Computed values

With r2SCAN+rVV10 on rescaled r2SCAN geometries, we obtain for interstitial H in TiSi (Pnma) (under 1 bar of H2, if no compound forms) (remark: not checked against measurements) a log10 of the solubility in H atoms per host atom (100 °C) of -6.0, a log10 of the solubility in H atoms per host atom (400 °C) of -5.0 and a log10 of the solubility in H atoms per host atom (800 °C) of -4.5.
With transition-state theory on rev-vdW-DF2//r2SCAN+rVV10, we obtain for the reaction Hf(NMe2)4 → Hf(NMe2)3* + NMe2* (Hf(NMe2)4 = tetrakis(dimethylamido)hafnium) at a full inhibitor layer of iodoethane (bound by EtI → C2H5* + I*; 2.7 per nm²), less one molecule per cell, on Cu(111) (clean surface) (cell footprint 1.48 nm², gas pressure set to 10 Pa) (remark: not checked against measurements; the inhibitors move aside, over an unknown barrier; the product can fall back, so it assumes a further step that takes 1 s; with estimated vibrations) a log10 of the net rate per site in s⁻¹, ignoring competing reactions (150 °C) of -24.1, a log10 of the net rate per site in s⁻¹, ignoring competing reactions (250 °C) of -23.1 and a log10 of the net rate per site in s⁻¹, ignoring competing reactions (350 °C) of -22.3.
With rev-vdW-DF2//r2SCAN+rVV10, we obtain for the ligand transfer F* + SiCl2(CH3)2 → Cl* + SiFCl(CH3)2, which hands Cl to a top Y atom (originally bonded to 8 F) on YF3(010) facet (1.66 nm² surface cell) (remark: r2SCAN+rVV10 missed its lab check on barriers; a higher saddle may lie on the way; the saddle covers only a later part of the step) an activation barrier (from the adsorbed state) of 0.62 eV, a transition-state energy (relative to the separated reactants) of 0.16 eV and an overall barrier (largest rise from any state to a later one, desorption included) of 0.62 eV.
Calculations on an O atom (bonded to 1 In and 3 Zn; 3.46 Å from the defect) at an O vacancy holding two H (charge +2; as one H on metal and a hydroxyl; the missing O was bonded to 2 In, 1 Ga and 1 Zn; nearest metals Zn at 2.0 Å, Ga at 2.1 Å, In at 2.6 Å, In at 2.7 Å and Ga at 3.3 Å) in amorphous InGaZnO4 of low density (4.75 g/cm³) with r2SCAN (remark: not checked against measurements; a learned potential made the glass; without the cell's charged background, about 0.2 eV higher per unit of positive charge; with the core hole its sign may differ) yield an initial-state O 1s binding-energy shift (relative to its element's mean in the defect-free film) of 0.19 eV and an initial-state O 1s binding-energy shift (relative to the same atom without the defect) of 0.42 eV.
Calculations on the reaction Si-H + H2O → Si-OH + H2 of one molecule with one Si-H bond in H12Si108 model of a-Si:H with 10% H (at one 1.5 Å bond picked for a low transition state, with the attacked Si bonded to H at 1.50, Si at 2.30, Si at 2.32 and Si at 2.32 Å, and the leaving H to 1 Si) with r2SCAN+rVV10 (remark: a learned potential made the glass; some cells of the glass have a lower form) yield a zero-point correction to the energy of the molecule beside the bond before it reacts (relative to the free gas and the empty glass) of 0.03 eV, a zero-point correction to the transition-state energy (relative to the free gas and the empty glass) of -0.06 eV and a zero-point correction to the reaction energy (from the free gas and the empty glass, with the by-product removed to the gas) of -0.15 eV.
With harmonic transition-state theory on optB88-vdW//rev-vdW-DF2, we obtain for the reaction Al(C2H5)3* → Al(C2H5)2* + C2H5* on Al/Ni-terminated NiAl(110) precovered with 6.4 CO per nm² (surface cell area 0.94 nm²) (remark: the same calculation in rev-vdW-DF2 missed its lab check on clean surfaces' barriers; the saddle has no imaginary mode on a rigid slab; may be too fast, as any rise to the separated fragments isn't counted) a log10 of the forward rate constant in s⁻¹ (200 °C) of 5.9, a log10 of the forward rate constant in s⁻¹ (300 °C) of 6.8, a log10 of the forward rate constant in s⁻¹ (400 °C) of 7.3 and a log10 of the reaction probability per collision from the gas (300 °C, if the layer doesn't block it) of -3.3.
Calculations on Ru on B's site in Al7BN8 (Cm) (an ordered alloy) with r2SCAN with HSE06 band edges yield a lowest stable charge of -2 e.
With LAK on r2SCAN geometries, we obtain for an O atom (bonded to 2 In and 1 Ga; 2.97 Å from the defect) at interstitial H (charge -1; as H on metal; nearest metals Ga at 1.6 Å, In at 2.1 Å, Ga at 2.9 Å, Ga at 3.3 Å and Ga at 3.7 Å) in amorphous oxide with a metal composition of In:Ga:Zn = 2:1:1 (remark: such values missed their lab check; a learned potential made the glass; usually not the lowest form at this charge; includes a lasting rearrangement of the glass) a quadrupole coupling C_Q of ¹⁷O of 4.35 MHz.
With ωB97M-V//ωB97X-D3(BJ), we obtain for dissociative electron attachment to gas-phase CHFClI yielding I⁻ and CHFCl (remark: not checked against measurements) a thermochemical threshold energy at 0 K of -0.92 eV.
With PBE0-D3(BJ)//ωB97X-D3(BJ), we obtain for the gas-phase electron-impact dissociative ionization e + SiBrI3 → SiBrI2⁺ + I + 2e (remark: not checked against measurements) a thermochemical threshold energy at 0 K of 10.23 eV.
With PBE0-D3(BJ)//ωB97X-D3(BJ), we obtain for the polar dissociation of an isolated MoHCl4 molecule to MoHCl3⁺ and Cl⁻ by electron impact (remark: not checked against measurements) a thermochemical threshold energy at 0 K of 7.73 eV.
Calculations on a free-standing (100) film of 5 cation layers cut from body-centred tetragonal (P42/mnm) AlN (pristine surface, indexed using lattice parameters 5.3, 5.3 and 3.1 Å) with one-shot HSE06 on r2SCAN+rVV10 orbitals and geometries (remark: this method missed its lab check; the k-mesh can miss a band edge) yield an ionisation energy (from the bulk band edge, mean of both faces) of 6.79 eV.
With r2SCAN+rVV10, we obtain for a tungsten adatom on silver (111) (remark: this method missed its lab check on metal adatoms) an adsorption energy from the free atom (negative if bound) of -2.347 eV.
Calculations on the gas-phase dissociation Hdmap → (CH3)2NCH2CHCH3 + OH (parent molecule: 1-dimethylamino-2-propanol) with PBE0-D3(BJ)//ωB97X-D3(BJ) (remark: not checked against measurements) yield a bond dissociation energy at 0 K of 3.97 eV.
With PBEsol, we obtain for rutile TiO2 with 1 Al for Ti and 1 Ta for Ti in 8 formula units (lowest arrangement found, (001) film at -2% biaxial strain, space group Cm, the ideal rutile cell's axes a ≤ b, single domain at 0 K and fixed strain) (remark: the same calculation in r2SCAN+rVV10 missed its lab check; the cell is polar, so this may be a frozen ferroelectric's response; r2SCAN+rVV10 missed a lab check of how strain shifts anatase's soft mode; undoped rutile TiO2 comes out much too soft) a polarization induced by 1 MV/cm (normal to the film, in the softer sense) of 8.93 μC/cm² and an energy density stored at 1 MV/cm (normal to the film, in the softer sense) of 4.45 J/cm³.
Calculations on the reaction Ti(CH3CH(CH2)CH3)(N(CH3)2)2Cl* → Ti(N(CH3)2)2Cl* + CH3CH(CH2)CH3* on Al-terminated Al3Ti(110) with RPBE//rev-vdW-DF2 (remark: this method puts whole depositions too far uphill) yield a reaction energy (each species adsorbed separately) of -0.95 eV.
Calculations on a neutral Ge atom on Si's site in hydrogen-covered (11-20) surface of 4H-SiC (1.07 nm² supercell) with r2SCAN+rVV10 (remark: this method missed its lab check) yield a segregation energy from the fifth atomic layer to the top atomic layer (negative if favourable) of -0.21 eV, a segregation energy from the fifth atomic layer to the second atomic layer (negative if favourable) of -0.02 eV, a segregation energy from the fifth atomic layer to the third atomic layer (negative if favourable) of -0.01 eV and a segregation energy from the fifth atomic layer to the fourth atomic layer (negative if favourable) of 0.00 eV.
With r2SCAN+rVV10, we obtain for one He atom in glassy SiO2 (single-cell bottleneck in a ring containing 7 silicon and 7 oxygen atoms, center-to-nearest-atom distance 2.12 Å in the pristine glass, closest approach 2.35 Å between He and O, evaluated at the transition state) (remark: a learned potential made the glass) a Bader charge of He of -0.02 e, a largest displacement of an atom of the glass of 0.31 Å and a strain energy of the glass of 0.05 eV.
Calculations on a Ga atom (bonded to 4 O; 3.23 Å from the defect) at an O vacancy holding two H (charge 0; as two H on metals; the missing O was bonded to 4 Ga; nearest metals Ga at 1.8 Å, Ga at 2.1 Å, Ga at 2.2 Å, Ga at 2.3 Å and Ga at 3.2 Å) in non-crystalline Ga2O3 with r2SCAN (remark: such values missed their lab check; a learned potential made the glass) yield a quadrupole coupling C_Q of ⁷¹Ga of 24.1 MHz and a field-gradient asymmetry η of 0.50.
Calculations on a Ga atom (neighbours O at 1.77, 1.84 and 1.93 Å; nearest metal Ga at 2.82 Å; 1.97 Å from the defect) with the most spin in its sphere at an O vacancy (charge +1; the missing O was bonded to 1 In and 2 Ga; nearest metals Ga at 1.5 Å, Ga at 2.0 Å, In at 2.5 Å, Ga at 3.3 Å and Ga at 3.6 Å) in amorphous InGaO_x (In/Ga = 1/5) with HSE06 on r2SCAN geometries (remark: a learned potential made the glass; this form is never the stable one in HSE06) yield a net s spin on the atom (in its PAW sphere) of 0.067 electrons, a net p spin on the atom (in its PAW sphere) of 0.097 electrons and a net d spin on the atom (in its PAW sphere) of 0.013 electrons.
Calculations on the RuCl4* + H* -> RuCl3* + HCl* step on the Ru/Si-terminated CsCl-type RuSi(110) slab with optB88-vdW//rev-vdW-DF2 (remark: this method puts whole depositions too far uphill) yield a reaction energy (each species adsorbed separately) of 0.74 eV.
Calculations on P42/nmc-phase ZrO2 with 3.12% Si cation substitution and uncompensated vacancies on 3.12% of the O sites (fully relaxed, single Zr31SiO62 SQS) with r2SCAN+rVV10 yield a density of 6.009 g/cm³ and an effective polar phonon frequency of 236 cm-1.
Calculations on bond scission in Ni(PF3)4* to give Ni(PF3)3* and PF3* on the NiSi(111) slab terminated by Ni and Si and precovered with silicon at 13.0 atoms/nm² (surface cell area 1.54 nm²) with harmonic transition-state theory on RPBE//rev-vdW-DF2 (remark: the surface itself rearranges; the search may have missed a lower arrangement of the layer; the reactant is unbound in this method, so this means little) yield a log10 of the forward rate constant in s⁻¹ (200 °C) of 1.1, a log10 of the forward rate constant in s⁻¹ (300 °C) of 3.1 and a log10 of the forward rate constant in s⁻¹ (400 °C) of 4.6.
Calculations on CH2CHCHC* → CHCHCHC* + H* on the Al-terminated RuAl(100) surface with harmonic transition-state theory on r2SCAN+rVV10//rev-vdW-DF2 (remark: the same calculation in rev-vdW-DF2 missed its lab check on barriers) yield a log10 of the forward rate constant in s⁻¹ (200 °C) of 2.6, a log10 of the forward rate constant in s⁻¹ (300 °C) of 4.5, a log10 of the forward rate constant in s⁻¹ (400 °C) of 5.9 and a log10 of the backward rate constant in s⁻¹ (300 °C, per site at unit coverages) of 8.6.
Calculations on chromium substituting for silicon (CrSi) in zincblende GeSi (ordered configuration, charge state 0, spin S = 2/2, n_def = 1 × 10²⁰ cm⁻³) with HSE06 (partly with r2SCAN force constants) + T-matrix and Boltzmann transport (remark: the same calculation in r2SCAN missed its lab check; leaves out scattering by the defect's spin or reorientation; from a small supercell, whose images affect the defect strongly; the real, disordered material conducts heat much less well) yield a lattice thermal conductivity at 300 K (with only the defect's mass change) of 116 W/(m K) and a lattice thermal conductivity at 300 K (with only the defect's force-constant change) of 48.7 W/(m K).
With r2SCAN+rVV10, we obtain for the reaction CF3COOH → C2OF3* + O* + H* (in which further bonds part too) on bare W(110) (1.13 nm² cell) (remark: this method missed its lab check on barriers) an activation barrier (from the adsorbed state) of 0.64 eV and a transition-state energy (relative to the separated reactants) of -1.86 eV.
With PBEsol ΔSCF on r2SCAN+rVV10 geometries, we obtain for an O atom (in C2H4O2; bonded to C, and to Si of the surface) of reacted acetic acid (inserted into a surface Si-Si bond) on Si(100)-(2×1), with one NH2 and one H on each dimer, and every NH2 on the same side of the row (coverage 0.85 per nm²) (remark: not checked against measurements; other products may be lower) a core-level O 1s binding-energy shift (relative to O bonded to C in gaseous AcOH) of -2.37 eV.
With optB88-vdW//rev-vdW-DF2, we obtain for SiBrCl2* → SiBrCl* + Cl* on the Si-terminated Mo3Si(110) surface (remark: not checked against measurements) a reaction energy (each species adsorbed separately) of 0.15 eV.
With r2SCAN-D4//ωB97X-D3(BJ), we obtain for the production of NH2⁻ plus SiH2(NH2) by dissociative attachment of a free electron to vapor-phase SiH2(NH2)2 (remark: not checked against measurements) a thermochemical threshold energy at 0 K of 3.71 eV.
Calculations on gaseous C3F6 (name: hexafluoropropene) with ωB97X-D3(BJ) yield a zero-point energy of 0.946 eV.
Calculations on gaseous GeMe3(CF3) (name: trimethyl(trifluoromethyl)germane) with PBE0-D3(BJ)//ωB97X-D3(BJ) (remark: not checked against measurements) yield a vertical ionization energy of 10.50 eV and an adiabatic ionization energy of 9.23 eV.
With RPBE, we obtain for Zr vacancy in ZrAl (Cmcm) (remark: not checked against measurements; its lowest form is Al vacancy plus Al on Zr's site) a binding energy (positive if they attract) (Al vacancy and Al on Zr's site) of 0.56 eV.